GaAlNP (P3m1) by PBEsol (remark: without LO-TO splitting) → highest phonon wavenumber at q = 0 (without LO–TO splitting) 661 cm-1
V-Cu-Al compound VCuAl (P4/nmm), tungsten replacing vanadium (W_V), 1 out of 8 by r2SCAN → a-axis lattice constant 3.084 Å, cell length c 8.427 Å, average of the 14 shortest interatomic distances from the doping site 2.779 Å, change in average atomic volume 1.037 %
Mn-Ni-Al compound MnNi2Al3 (P4/mmm) by PBEsol → softest optical mode frequency at q = 0 (negative if unstable) 144.8 cm-1
Sc3Te2Se2 (P-1), Y substituting for Sc (next to 3 Se and 3 Te), 1 in 12 by optB88-vdW (remark: doubtful: it includes the strain energy of another functional's geometry) → substitution energy E_sub -0.33 eV
Sc2Ge2Se5 (Cm), (010) surface, 8.2 Å film by HSE06 → calculated energy band gap 2.03 eV
LaNi2O4 (C2/c), Mg substituting for La, 1 in 4 by PBEsol (remark: doubtful: it relaxed to a cell whose proportions differ from the given one's by over 8%) → density of electronic states g(E) within roughly 0.4 eV on either side of the Fermi level 0.588 states/eV per atom, spin polarisation in the vicinity of the Fermi level -52.79 %, total spin moment ms of the cell 4.999 Bohr magnetons, maximum atom-resolved spin moment 0.488 Bohr magnetons
V-W compound V11W2 (R-3m), neutral vacancy on the tungsten sublattice (v_W), 52-atom supercell by PBEsol → density of electronic states g(E) within roughly 0.4 eV on either side of the Fermi level 1.115 states/eV per atom
Sc-Mo-In compound ScMo2In4 (I4/mmm) by MS0 → formation energy -0.01 eV atom⁻¹